Simulation summary

At the r2SCAN+rVV10 level, one H2 molecule in borophosphosilicate glass with three B and two P to 14 Si (modelled as Si28B6P4O75) (at one cell's lowest site, centred 2.75 Å from the nearest atom of the undisturbed glass, closest contact H to O 2.51 Å, at rest) (remark: the glass is a bond-switching model) shows a q_Bader(molecule) of 0.00 e, an intramolecular bond length of 0.749 Å, a largest atomic displacement u_max (glass atoms only) of 0.08 Å and a strain energy stored in the glass of 0.00 eV.
At the r2SCAN+rVV10 level, one triplet O2 molecule in a-Si:H (10% H, H12Si108 cell) (at one cell's lowest site, centred 2.67 Å from the nearest atom of the undisturbed glass, closest contact O to H 2.56 Å, at rest) (remark: a learned potential made the glass; the search can miss sites where the gas takes an electron or reacts; for the intact gas, which may also react with the glass) shows a q_Bader(molecule) of -0.12 e, a molecular spin population as a fraction of that of the isolated molecule of 0.95, an intramolecular bond length of 1.234 Å, a largest atomic displacement u_max (glass atoms only) of 0.05 Å and a strain energy stored in the glass of 0.00 eV.